| crystal | case | method | remark | result |
|---|---|---|---|---|
| zinc blende ZnO with uncompensated vacancies on 6.25% of the O sites | unstrained Zn48O45 supercell | r²SCAN+rVV10 | - | Q_Bader(Zn), mean 1.20 e; Q_Bader(O), mean -1.28 e |
| ZnO (wurtzite), Mg content 25% of all cation sites, Mg in alternate (0001) layers only | unstrained Zn36Mg12O48 supercell | r²SCAN+rVV10 | - | Q_Bader(Zn), mean 1.28 e; Q_Bader(Mg), mean 1.74 e; Q_Bader(O), mean -1.39 e |
| wurtzite ZnO with Be on 25% of the cation sites | stress-free, one quasi-random Zn36Be12O48 cell | r²SCAN+rVV10 | - | Q_Bader(Zn), mean 1.29 e; Q_Bader(Be), mean 1.76 e; Q_Bader(O), mean -1.40 e |
| layered hexagonal (held flat) ZnO with Cd on 33.3% of the cation sites | stress-free, one quasi-random Zn32Cd16O48 cell | r²SCAN+rVV10 | - | Q_Bader(Zn), mean 1.30 e; Q_Bader(Cd), mean 1.23 e; Q_Bader(O), mean -1.28 e |
| random zinc-blende ZnSe0.5Te0.5 alloy | - | r2SCAN meta-GGA | - | ⟨q_Bader(Zn)⟩ 0.72 e; ⟨q_Bader(Se)⟩ -0.84 e; ⟨q_Bader(Te)⟩ -0.61 e |
| beryllium-doped wurtzite ZnO (8.33% of cation sites) | (0001) film, εxx = εyy = 0%, single SQS cell (Zn44Be4O48) | r²SCAN+rVV10 | - | Q_Bader(Zn), mean 1.29 e; Q_Bader(Be), mean 1.77 e; Q_Bader(O), mean -1.33 e |
| Na and Al co-doped wurtzite ZnO (8.33% and 8.33% of cation sites, respectively) | 0 GPa, Zn40Na4Al4O48 quasirandom supercell, single configuration | r²SCAN+rVV10 | - | Q_Bader(Zn), mean 1.28 e; Q_Bader(Na), mean 0.85 e; Q_Bader(Al), mean 2.56 e; Q_Bader(O), mean -1.36 e |
| t-HfO2:Zn (P42/nmc) with 9.38% Zn on the cation sublattice and 4.69% charge-compensating V_O on the O sublattice | 0 GPa, Hf29Zn3O61 quasirandom supercell, single configuration | r²SCAN+rVV10 | the tetragonal cell is distorted, and is tetragonal only on average | Q_Bader(Zn), mean 1.36 e; Q_Bader(Hf), mean 2.73 e; Q_Bader(O), mean -1.36 e |
| ZnO with 16.7% cation-site Mg doping in the layered-hexagonal (h-BN-type) phase, layers held planar | pinned to the wurtzite polymorph's (0001) surface mesh, biaxial in-plane strain of -3%, cation disorder from a single Zn40Mg8O48 SQS | r²SCAN+rVV10 | - | Q_Bader(Zn), mean 1.26 e; Q_Bader(Mg), mean 1.74 e; Q_Bader(O), mean -1.34 e |
| calcium-doped wurtzite ZnO (8.33% of cation sites) | (0001) film, εxx = εyy = +1%, single SQS cell (Zn44Ca4O48) | r²SCAN+rVV10 | - | Q_Bader(Zn), mean 1.28 e; Q_Bader(Ca), mean 1.54 e; Q_Bader(O), mean -1.30 e |
| calcium-doped zinc blende ZnO, 50 at.% on the cation sublattice | 0 GPa, Zn24Ca24O48 quasirandom supercell, single configuration | r²SCAN+rVV10 | - | Q_Bader(Zn), mean 1.24 e; Q_Bader(Ca), mean 1.52 e; Q_Bader(O), mean -1.38 e |
| monoclinic (P21/c) Hf0.5Zr0.5O2 with Zn on 3.12% of the cation sites and compensating vacancies on 1.56% of the O sites | clamped to the polar phase's (111) plane at 0% biaxial strain, in its own lowest orientation, one quasi-random Zr16Hf15ZnO63 cell | r²SCAN+rVV10 | the monoclinic phase is strongly distorted | Q_Bader(Zn), mean 1.37 e; Q_Bader(Hf), mean 2.73 e; Q_Bader(Zr), mean 2.69 e; Q_Bader(O), mean -1.35 e |
| Li and Al co-doped wurtzite ZnO (4.17% and 4.17% of cation sites, respectively) | 0 GPa, Zn44Li2Al2O48 quasirandom supercell, single configuration | r²SCAN+rVV10 | - | Q_Bader(Zn), mean 1.29 e; Q_Bader(Li), mean 0.89 e; Q_Bader(Al), mean 2.56 e; Q_Bader(O), mean -1.32 e |
| Li and Ga co-doped wurtzite ZnO (4.17% and 4.17% of cation sites, respectively) | 0 GPa, Zn44Li2Ga2O48 quasirandom supercell, single configuration | r²SCAN+rVV10 | - | Q_Bader(Zn), mean 1.29 e; Q_Bader(Li), mean 0.89 e; Q_Bader(Ga), mean 1.91 e; Q_Bader(O), mean -1.30 e |
| magnesium-doped wurtzite ZnO (50% of cation sites) | (0001) film, εxx = εyy = +2%, single SQS cell (Zn24Mg24O48) | r²SCAN+rVV10 | - | Q_Bader(Zn), mean 1.27 e; Q_Bader(Mg), mean 1.74 e; Q_Bader(O), mean -1.50 e |
| P21/c monoclinic phase of ZrO2 with Zn dopants at 9.38% of cation sites and charge-neutralizing O vacancies at 4.69% of sites | 0 GPa, Zr29Zn3O61 quasirandom supercell, single configuration | r²SCAN+rVV10 | - | Q_Bader(Zn), mean 1.38 e; Q_Bader(Zr), mean 2.67 e; Q_Bader(O), mean -1.34 e |
| Na and Al co-doped wurtzite ZnO (4.17% and 4.17% of cation sites, respectively) | 0 GPa, Zn44Na2Al2O48 quasirandom supercell, single configuration | r²SCAN+rVV10 | - | Q_Bader(Zn), mean 1.29 e; Q_Bader(Na), mean 0.85 e; Q_Bader(Al), mean 2.56 e; Q_Bader(O), mean -1.32 e |